Simulation summary

crystal; symmetry; case; theory; remark; result
adsorbate-free TiN(100) versus a-Si3N4 with coverages of 4.3 NH2 nm⁻² and 4.3 NH nm⁻²; -; "initial uptake of tricarbonyl(trimethylenemethane)ruthenium after the inhibitor N,N-dimethylaniline (100 Pa; a full layer wherever it stays), precursor at 10 Pa"; transition-state theory on optB88-vdW//r2SCAN+rVV10 (no better than guessing on published processes); "r2SCAN+rVV10 missed its lab check on sticking probabilities; first steps on ideal surfaces, not a film's selectivity; one patch of a glass that a learned potential made; the limits are for a further step that takes 1 s or no time; the slab has a lower form; this approach missed its lab check on selectivity"; "lower-bound log₁₀ uptake-rate ratio, TiN(100)/Si3N4, at 150 °C 5.0; lower-bound log₁₀ uptake-rate ratio, TiN(100)/Si3N4, at 250 °C 1.6; lower-bound log₁₀ uptake-rate ratio, TiN(100)/Si3N4, at 350 °C -0.8; upper limit of lg(R_TiN(100)/R_Si3N4) at T = 150 °C 11.7; upper limit of lg(R_TiN(100)/R_Si3N4) at T = 250 °C 11.2; upper limit of lg(R_TiN(100)/R_Si3N4) at T = 350 °C 9.0"
slab model of the monoclinic ZrO2 (001) surface (P21/c, free-standing, 6 cation layers); -; with 2 × (O added as a peroxide) on each face per 27 Å² cell; one-shot HSE06 on r2SCAN+rVV10 orbitals and geometries; "this method missed its lab check; the k-mesh can miss a band edge"; ionization energy from the bulk VBM averaged over both surfaces 9.54 eV
diamond cubic Si; Fd-3m; In on Si's site next to Zn on Si's site, charge 0, spin 1/2, about Cs symmetry, nucleus: In with 3 Si at 2.52 to 2.54 Å and 1 Zn at 2.89 Å, part of the defect, 3.94 Å from the atom with the most spin; PBEsol on HSE06 geometries; "the cell is far too small for this state; the isotropic part lacks core polarization"; "isotropic hyperfine coupling constant a_iso for ¹¹⁵In -28.5 MHz; axial hyperfine parameter b for indium-115 (with A∥ = a + 2b) 16.6 MHz"
isolated W adatom on 1 ML pseudomorphic Nb/W(110); -; -; transition-state theory on RPBE with r2SCAN+rVV10's prefactor; "not checked against measurements; functionals disagree on its spin; the added element's arrangement is assumed"; "hopping rate per path in the easiest direction at 25 °C 71000 s⁻¹; hopping rate per path in the easiest direction at 100 °C 2.1e+06 s⁻¹; hopping rate per path in the easiest direction at 250 °C 9.9e+07 s⁻¹; hopping rate per path in the easiest direction at 400 °C 8.4e+08 s⁻¹"
the gas-phase ligand exchange HfI4 + Al(CH3)2Cl → HfClI3 + Al(CH3)2I; -; -; r2SCAN-D4//ωB97X-D3(BJ); not checked against measurements; enthalpy change from reactants to products at 298 K -3.6 kJ mol⁻¹
Cl substituting for Si at the Σ5 (310)[001] symmetric tilt grain boundary in fluorite CoSi2; -; one solute atom per 0.89 nm²; RPBE; not checked against measurements; E_seg at the most stable segregation site, relative to a substitutional site in bulk CoSi2 (negative if bound) -1.97 eV
monoclinic (P21/c) ZrO2 with Ga on 3.12% of the cation sites and Ta on 3.12% of the cation sites; -; stress-free, one quasi-random Zr30GaTaO64 cell; HSE06; not checked against measurements; direction-averaged optical permittivity 4.52
HF adsorbed on bare rutile GeO2(110); -; coverage 0.93 per nm², reacted: split into F (on Ge) and H (on O), 1 F-H bond opened; r2SCAN+rVV10; -; nonlocal correlation contribution to the adsorption energy (dispersion) -0.13 eV
gas-phase fragmentation [CFClBr2]⁺ (rearranged structure) → Cl⁺ + CFBr2; -; -; ωB97M-V//ωB97X-D3(BJ); not checked against measurements; ΔE of dissociation at 0 K 5.86 eV
an isolated pair of neutral Li and Mo atoms; -; lowest electronic state found, positive if the Mo end is positive; scalar-relativistic r2SCAN; -; dipole moment at a separation of 2.4 Å -1.80 D
isolated neutral S–Rh atom pair; -; lowest electronic state found, relative to the separate atoms; scalar-relativistic LDA; not checked against measurements; interatomic potential at 2 Å -5.572 eV
ZrN; Fm-3m; free-standing 1.15 nm thick (100) film, 5 atomic layers, 300 K, current along [011]; RPBE on rescaled r2SCAN geometries; not checked against measurements; "Sharvin conductance per width GSh/W at a Fermi-level offset of -0.2 eV 14.4 G₀/nm; Sharvin conductance per width GSh/W at a Fermi-level offset of -0.1 eV 14.9 G₀/nm; Sharvin conductance per width GSh/W at a Fermi-level offset of +0.1 eV 15.4 G₀/nm; Sharvin conductance per width GSh/W at a Fermi-level offset of +0.2 eV 15.2 G₀/nm"
Ta2N; P-31m; H migration by the interstitial mechanism, no tunneling, in the slowest direction, along [001]; RPBE + harmonic transition-state theory on rescaled r2SCAN geometries and vibrations; "not checked against measurements; reaching this path from the most stable site may cost more"; "log10 of the diffusion coefficient in m²/s at 100 °C -18.1; log10 of the diffusion coefficient in m²/s at 400 °C -12.7; log10 of the diffusion coefficient in m²/s at 800 °C -10.3; effective activation energy of diffusivity, −kB d(ln D)/d(1/T), at 400 °C 0.88 eV; log₁₀ of the diffusivity prefactor in m²/s at 400 °C -6.2"
bare (0001) face of ruthenium; -; "reaction [C5H6O2]H* + Hf(NMe2)4 → [C5H6O2]Hf(NMe2)3* + HNMe2 (Hf(NMe2)4 = tetrakis(dimethylamido)hafnium) at a full inhibitor layer of acetylacetone (enol) (bound by Hacac → C5H7O2* + ½ H2; 2.5 per nm²), less one molecule per cell,, 1.57 nm² cell"; rev-vdW-DF2//r2SCAN+rVV10; "not checked against measurements; a higher saddle may lie on the way; an unconfirmed saddle"; "apparent activation energy relative to the separated reactants -0.58 eV; activation barrier relative to the adsorbed state 0.24 eV"
amorphous ternary oxide containing indium and zinc in a mole ratio of 2 to 1; -; "Zn atom (neighbours O at 2.03, 2.04, 2.08 and 2.20 Å; H at 1.74 Å; nearest metal Zn at 2.87 Å; 1.74 Å from the defect) at an O vacancy holding one H (charge +1; as H on metal; the missing O was bonded to 2 In and 2 Zn; nearest metals In at 2.1 Å, Zn at 2.2 Å, Zn at 2.6 Å, In at 2.6 Å and Zn at 3.3 Å)"; LAK on r2SCAN geometries; "such values missed their lab check; a learned potential made the glass"; "⁶⁷Zn quadrupole coupling constant (C_Q) -15.8 MHz; EFG tensor asymmetry 0.50"
gas-phase ion-pair formation e⁻ + Ti(OtBu) → Ti⁺ + OtBu⁻ + e⁻; -; -; PBE0-D3(BJ)//ωB97X-D3(BJ); "not checked against measurements; a ground state's spin is unsure"; 0 K thermochemical limit for the reaction 8.81 eV
isolated neutral P–Sn atom pair; -; lowest electronic state found, the interaction energy over the bare nuclei's repulsion; scalar-relativistic r2SCAN; not checked against measurements; "ratio of the interatomic potential to the unscreened nuclear Coulomb repulsion at 1.2 Å 0.00564; ratio of the interatomic potential to the unscreened nuclear Coulomb repulsion at 1.3 Å 0.00403; ratio of the interatomic potential to the unscreened nuclear Coulomb repulsion at 1.4 Å 0.00279; ratio of the interatomic potential to the unscreened nuclear Coulomb repulsion at 1.5 Å 0.00183; ratio of the interatomic potential to the unscreened nuclear Coulomb repulsion at 1.6 Å 0.00109; ratio of the interatomic potential to the unscreened nuclear Coulomb repulsion at 1.8 Å 0.000120"
amorphous ternary oxide containing indium and gallium in a mole ratio of 1 to 1; -; "O atom (bonded to 2 In and 1 Ga; 3.90 Å from the defect) at an O vacancy (charge +2; the missing O was bonded to 1 In and 2 Ga; nearest metals Ga at 1.7 Å, Ga at 1.8 Å, In at 2.1 Å, Ga at 3.0 Å and Ga at 3.2 Å)"; LAK on r2SCAN geometries; "such values missed their lab check; a learned potential made the glass"; oxygen-17 quadrupolar coupling C_Q 4.40 MHz
the aqueous cleavage of the Si-N bond of SiF3-NHSi(OH)3 (a cluster model of silicon nitride) by OH⁻; -; 3 further explicit waters, etchant at 1 mol/L, associative path; B3LYP-D4/C-PCM; "this method missed its lab check; ωB97M-V's Si-N barriers are far below those from measured etch rates"; Gibbs free energy increase at 25 °C between the two points that define the ωB97M-V barrier 71.8 kJ mol⁻¹
zinc blende GeSi; F-43m; oxygen interstitial, ordered model, neutral, 1e20 defects/cm³; PBEsol (partly with r2SCAN force constants) + T-matrix and Boltzmann transport; "the same calculation in r2SCAN missed its lab check; from a small supercell, whose images affect the defect strongly; the real, disordered material conducts heat much less well; rough, as an atom is too loosely held to be harmonic"; "average rate of phonon scattering by defects at 0.5 THz from bond-stiffness changes alone 0.0034 ns⁻¹; average rate of phonon scattering by defects at 1 THz from bond-stiffness changes alone 1.4 ns⁻¹; average rate of phonon scattering by defects at 1.5 THz from bond-stiffness changes alone 3.3 ns⁻¹; average rate of phonon scattering by defects at 2 THz from bond-stiffness changes alone 12 ns⁻¹; average rate of phonon scattering by defects at 3 THz from bond-stiffness changes alone 40 ns⁻¹; average rate of phonon scattering by defects at 4 THz from bond-stiffness changes alone 31 ns⁻¹"
Ta(CH3CH(CH2)CH3)(CH3)3Cl adsorbed on Al-terminated Al3Ta(110); -; -; optB88-vdW//rev-vdW-DF2; "the same calculation in rev-vdW-DF2 missed its lab check; some starts fell apart, so it may be short-lived"; E_form using solid Ta and CH4, HCl and H2 gases as references 3.10 eV
O interstitial in 1:3:2 (In:Ga:Zn) amorphous In-Ga-Zn oxide; -; mean over sites; HSE06 (relaxed in HSE06); "a learned potential made the glass; not checked against measurements, and a related check on crystals missed"; "trap depth Ec − Et (0/-1) 0.89 eV; trap depth Ec − Et (-1/-2) 1.70 eV; trap level Et − Ev (0/-2) 1.57 eV; trap level Et − Ev (0/-1) 2.00 eV; trap level Et − Ev (-1/-2) 1.19 eV"
gas-phase dissociative ionization e⁻ + HtBu-amd → CH3C(NH)NC(CH3)3 + tBu⁺ + 2 e⁻; -; parent molecule: N,N'-di-tert-butylacetamidine; PBE0-D3(BJ)//ωB97X-D3(BJ); -; 0 K thermochemical limit for the reaction 9.85 eV
isolated neutral Rb–Ru atom pair; -; lowest electronic state found, relative to the separate atoms; scalar-relativistic ωB97M-V; not checked against measurements; "interatomic potential at 0.7 Å 796.3 eV; interatomic potential at 0.8 Å 494.3 eV; interatomic potential at 0.9 Å 307.3 eV; interatomic potential at 1 Å 190.9 eV; interatomic potential at 1.1 Å 120.2 eV; interatomic potential at 1.2 Å 76.31 eV"
amorphous ternary oxide containing indium and zinc in a mole ratio of 1 to 3; -; "Zn atom (bonded to 5 O; 3.73 Å from the defect) at interstitial H (charge -1; as H on metal; nearest metals Zn at 1.7 Å, Zn at 1.7 Å, Zn at 2.6 Å, Zn at 2.6 Å and Zn at 2.7 Å)"; LAK on r2SCAN geometries; "such values missed their lab check; a learned potential made the glass; usually not the lowest form at this charge"; ⁶⁷Zn quadrupole coupling constant (C_Q) 9.1 MHz
fluorinated α-Al2O3(0001) with 10.2 F/nm²; -; reaction Al* + 3 F* + 2 Si(CH3)3(OCH3)(g) → Al vacancy + AlF(OCH3)2(g) + 2 SiF(CH3)3(g) at a top Al atom (originally bonded to 3 F and 3 O), in a rebuilt form of the surface, 1.37 nm² cell; rev-vdW-DF2//r2SCAN+rVV10; "r2SCAN+rVV10 missed its lab check on which materials etch; the starting site has a lower form; the surface has many rebuilt forms, and lower ones may exist"; overall reaction energy per atom removed 3.98 eV
gaseous NbOF2; -; name: difluorooxoniobium; binary-encounter-Bethe (BEB) theory on Hartree-Fock orbitals with an ωB97M-V threshold; "not checked against measurements; Hartree-Fock's electronic state may differ from DFT's"; "Maxwellian-averaged ionization rate coefficient at an electron temperature of 2 eV 1e-16 m³/s; Maxwellian-averaged ionization rate coefficient at an electron temperature of 3 eV 8e-16 m³/s; Maxwellian-averaged ionization rate coefficient at an electron temperature of 5 eV 5.7e-15 m³/s; Maxwellian-averaged ionization rate coefficient at an electron temperature of 10 eV 3.5e-14 m³/s"
amorphous In-Ga-Zn oxide (In:Ga:Zn = 2:3:1); -; "Ga atom (neighbours O at 1.84, 1.86 and 1.92 Å; nearest metal In at 2.90 Å; 1.9 Å from the defect) with the most spin in its sphere at an O vacancy holding one H (charge 0; as H on metal; the missing O was bonded to 1 In and 2 Ga; nearest metals In at 1.8 Å, Ga at 1.9 Å, Ga at 2.4 Å, Zn at 2.8 Å and In at 3.0 Å)"; HSE06 on r2SCAN geometries; "not checked against measurements; a learned potential made the glass; this method's Ga and In couplings were 30 to 70% too small in two measured radicals; the isotropic part lacks core polarization; this form is never the stable one in HSE06"; "isotropic hyperfine coupling a_iso of gallium-69 1588 MHz; gallium-69 principal hyperfine value of least magnitude 1532 MHz; intermediate-magnitude principal component of the gallium-69 hyperfine interaction 1535 MHz; ⁶⁹Ga HFC tensor principal value of greatest magnitude 1698 MHz"
amorphous oxide with a metal composition of In:Ga:Zn = 1:1:2; -; O atom (bonded to 1 In, 1 Ga and 2 Zn at 1.86 to 2.24 Å), defect-free, quenched sample 5; r2SCAN with semicore states; "such values missed their lab check; a learned potential made the glass"; oxygen-17 quadrupolar coupling C_Q 3.46 MHz
cyclo[C(CH2CH3)CH2CH2CH2CH2]* -> cyclo[C(CH2CH3)CH2CH2CH2CH]* + H* on Al-terminated RuAl(100); -; -; rev-vdW-DF2; not checked against measurements; ΔEr (each adsorbed species calculated separately) 0.19 eV
CH3CH(CH2)NCHCHNCH(CH3)CH3 adsorbed on Ni-terminated δ-Ni2Si(100) (axes b < a < c); -; -; rev-vdW-DF2; this method missed its lab check; ΔEf (vs. CH4(g), NH3(g), H2(g)) 6.65 eV
GaCuZr; P63/mmc; r2SCAN structure; r2SCAN; the lattice has imaginary phonons at 295 K in one or more functionals; average Fermi velocity 4.45 ×10⁵ m/s